Q: What does HSE06 on r²SCAN+rVV10 geometries give for Ba- and O-deficient BaZrO3 perovskite (1 V_Ba and 1 V_O in 8 formula units) (putative ground state (lowest found), stress-free, Amm2) (remark: not checked against measurements)?
A: The calculated electronic band gap is 4.0 eV.

Q: What does r²SCAN+rVV10 give for a freestanding 10-cation-layer (010) slab cleaved from bulk C2/m β-Ga2O3 (2 oxygen per 69 Å² of each face exchanged for 2 chlorine apiece, indices for lattice parameters 12.2, 3.0 and 5.8 Å) (remark: not checked against measurements)?
A: The surface energy (mean of both faces, relative to the crystal and free HCl and H2O at 0 K) is 0.8 J/m², the energy relative to the bulk β (C2/m) phase and free HCl and H2O at 0 K is 174.5 meV per cation, the total-energy change per oxygen atom of the bare film replaced by 2 Cl, with uptake of HCl and release of H2O (exothermic if negative) is -2.098 eV and the abs(E_vac(top face) − E_vac(bottom face)) is 0.00 eV.

Q: What does PBEsol on HSE06 geometries give for a pair made of a vacancy on the B sublattice and a substitutional S impurity at the N site (V_B–S_N) in c-BN (charge -1, spin 1/2, about C3v symmetry, nucleus: S with 3 B at 1.84 Å, part of the defect and with the most spin) (remark: the isotropic part lacks core polarization)?
A: The isotropic ³³S hyperfine constant is 390 MHz and the uniaxial hyperfine constant (A∥ − a)/2 of sulfur-33 is 30.2 MHz.

Q: What does rev-vdW-DF2//r²SCAN+rVV10 give for the reaction OMe* → H2C=O* + H* (ligand's decomposition on a metal; following MeOH → OMe* + H) on clean (111) surface of Pt (surface cell area 1.07 nm²) (remark: its electronic state is in doubt)?
A: The forward reaction barrier, E_a,fwd is 0.15 eV and the ΔE‡_rev is 0.34 eV.

Task: estimate the PBE0-D3(BJ) on r²SCAN+rVV10 geometries result for one triplet O2 molecule in amorphous TiSi2O6 (at one cell's bottleneck, in a ring of 3 Ti, 3 Si and 6 O atoms, centred 2.09 Å from the nearest atom of the undisturbed glass, closest contact O to O 2.54 Å) (remark: not checked against measurements; a learned potential made the glass; the search can miss sites where the gas takes an electron or reacts).
Answer: activation energy of permeability (peak of the lowest-barrier path across the glass, gas-phase reference) 0.97 eV and diffusion barrier (highest point on the lowest-barrier path through the glass, relative to the lowest-energy site) 1.22 eV

Q: What does PBEsol on HSE06 geometries give for a pair made of a substitutional Si impurity at the Ge site and a substitutional Al impurity at the Ge site (Si_Ge–Al_Ge) in alpha-quartz GeO2 in P3121 (charge +1, spin 1, about C1 symmetry, nucleus: O with 1 Al at 1.68 Å and 1 Ge at 1.73 Å, 2.95 Å from the atom with the most spin)?
A: The a_iso(¹⁷O) is -6.21 MHz, the anisotropic ¹⁷O hyperfine coupling constant b (A∥ = a + 2b) is -9.73 MHz, the oxygen-17 quadrupole coupling constant (QCC) is -4.58 MHz and the net unpaired spin inside the atomic Voronoi polyhedron is 0.183 electrons.

Q: What does r2SCAN meta-GGA give for HfC in Fm-3m (under [110] uniaxial tensile stress)?
A: The relative change in volume ΔV/V_0 under 1% tensile strain is 0.6 %, the relative change in volume ΔV/V_0 under 2.5% tensile strain is 1.5 %, the relative change in volume ΔV/V_0 under 5% tensile strain is 3.1 %, the relative change in volume ΔV/V_0 under 7.5% tensile strain is 4.7 %, the relative change in volume ΔV/V_0 under 10% tensile strain is 6.4 % and the relative change in volume ΔV/V_0 under 12.5% tensile strain is 8.0 %.

Task: estimate the DFT (PBEsol) result for vacancy-mediated Nb diffusion on the Sn sublattice in cassiterite (SnO2) (path: the lowest for long-range travel along one line, charge -3) (remark: not checked against measurements).
Answer: diffusion barrier 3.52 eV, volume of migration, defined as +∂E_m/∂p -0.2 Å^3, rate of change of the diffusion barrier with equibiaxial tensile strain in the (001) plane -25 meV/%, minimum strain derivative of the migration barrier over orientations, uniaxial stress along [100] (tensile strain positive) -104 meV/% and maximum strain derivative of the migration barrier over orientations, uniaxial stress along [100] (tensile strain positive) 94 meV/%

Q: What does harmonic transition-state theory on r²SCAN+rVV10//rev-vdW-DF2 give for the loss of one H atom from adsorbed NH3 to the Rh(211) surface, leaving NH2* and H*, at a CH2CHCH2 precoverage of 2.8 per nm² (1.07 nm² surface supercell) (remark: the same calculation in rev-vdW-DF2 missed its lab check on clean surfaces' barriers; the slab's lower magnetic state isn't used)?
A: The log10(k_f/s⁻¹) at 200 °C is 1.3, the log10(k_f/s⁻¹) at 300 °C is 3.3, the log10(k_f/s⁻¹) at 400 °C is 4.8, the log10 of the reverse rate constant in s⁻¹ at 300 °C, per site at unit coverages is 1.5 and the log₁₀ of the reaction probability per gas-surface collision at 300 °C, without blocking by the layer is -4.0.

Q: What does PBE0-D3(BJ)/SMD//B3LYP-D4 give for the reaction of H3PO4 with Si(OSiH3)F2–OSiH3 (model compound for SiO2) that cleaves the Si–O linkage in aqueous solution (extra explicit waters: 6, etchant: 1 M, mechanism: associative, path: alternative to the lowest found) (remark: this method missed its lab check)?
A: The Gibbs free energy barrier at 25 °C (largest rise from the reactants or any preceding minimum) is 68.7 kJ mol⁻¹.

Task: estimate the DD-r²SCAN result for a pair made of a substitutional P impurity at the Si site and a C-on-Si antisite defect (P_Si–C_Si) in 4H-SiC (Si_k–Si_k site pair, M(q = 0) = 1 μ_B, M(q = -1) = 0 μ_B) (remark: one charge is never the lowest (negative U); from an extrapolated curve; such barriers missed their lab check, and real ones can be far lower).
Answer: classical hole trapping barrier from configuration-coordinate potential energy curves, defect charge -1 before capture 1.30 eV

Task: estimate the binary-encounter-Bethe (BEB) theory on G0W0 levels//ωB97X-D3(BJ) result for gaseous AlH(iBu) (name: hydrido(isobutyl)aluminium) (remark: not checked against measurements).
Answer: total electron-impact ionization cross section at 8 eV 0.119 Å², total electron-impact ionization cross section at 10 eV 0.564 Å², total electron-impact ionization cross section at 12 eV 1.25 Å², total electron-impact ionization cross section at 15 eV 3.21 Å², total electron-impact ionization cross section at 20 eV 7.09 Å² and total electron-impact ionization cross section at 30 eV 12.2 Å²

Q: What does r²SCAN with HSE06 band edges give for a substitutional P impurity at the Ga site (P_Ga) in ordered Ga0.875Al0.125As in F-43m (ordered compound, not a random alloy, Wyckoff site 4a, 4 × As at d_avg = 2.46 Å, Δμ_i = 0 for every element i (relative to the pure element)) (remark: not checked against measurements)?
A: The formation energy for E_F in the middle of the band gap is 2.70 eV and the thermodynamically stable charge state at E_F = E_VBM + E_g/2 is 1 e.

Q: What does r²SCAN+rVV10 give for the etch step (*O)3Si(OSi(CH3)3) + HCl(g) → (*O)3SiCl + Si(CH3)3(OH)(g) (HCl replacing OSi(CH3)3) on amorphous SiO2 with 2.1 OSiMe3 and 2.1 OH per nm² (at the Si that starts bonded to O at 1.59, O at 1.61, O at 1.65 and O at 1.65 Å, whose 1.59 Å bond breaks, 1.45 nm² cell) (remark: one patch of a glass that a learned potential made; one site of one small amorphous model; the saddle covers only a later part of the step)?
A: The Si-Cl distance at the transition state (a bond that the reaction forms) is 2.14 Å, the O-H distance at the transition state (a bond that the reaction forms) is 0.97 Å, the scissile Cl–H bond length in the transition structure is 3.45 Å and the scissile Si–O bond length in the transition structure is 2.09 Å.

Q: What does r²SCAN ΔSCF on r²SCAN+rVV10 geometries give for a surface W atom (bonded to 10 W, and to C and Al of the adsorbate; 0.1 Å above the adsorbate-free surface's top heavy atom) beside intact adsorbed AlMe2Cl on bare W(110) slab (at a coverage of 0.88/nm²) (remark: its lab check passed, but had no case like this; at best metastable, as a reacted form is lower)?
A: The W 4f7/2 core-level binding energy (CLBE, Fermi-level reference, aligned to one measured peak) is 31.31 eV, the W 4f7/2 binding energy shift relative to the substrate peak is -0.08 eV, the initial-state part of BE(W 4f7/2) − BE(substrate W 4f7/2) is 0.07 eV and the final-state component of the W 4f7/2 CLS (referenced to the substrate line) is -0.15 eV.

Q: What does transition-state theory on rev-vdW-DF2//r²SCAN+rVV10 give for the reaction O-AlMeCl* + H2O → O-AlCl(OH)* + CH4 (co-reactant's ligand exchange; following O-H* + AlMe2Cl → O-AlMeCl* + CH4; the grafted Al is bonded to two O and one OH of the surface) on hydroxylated monoclinic HfO2(001) surface bearing 7.6 bridging OH per nm² (1.06 nm² surface cell) (remark: r2SCAN+rVV10 missed its lab check on barriers; the barrier may be largely the molecule's release from another site)?
A: The log10 of the pseudo-first-order rate constant (s⁻¹) for reaction of a free site with the gas at 1 Torr and 200 °C is 1.2, the log10 of the pseudo-first-order rate constant (s⁻¹) for reaction of a free site with the gas at 1 Torr and 300 °C is 1.3, the log10 of the pseudo-first-order rate constant (s⁻¹) for reaction of a free site with the gas at 1 Torr and 400 °C is 1.4, the log_10 k(100 °C) for barrier crossing by the adsorbed reactant (k in s⁻¹) is 0.2, the log_10 k(200 °C) for barrier crossing by the adsorbed reactant (k in s⁻¹) is 2.8 and the log_10 k(300 °C) for barrier crossing by the adsorbed reactant (k in s⁻¹) is 4.6.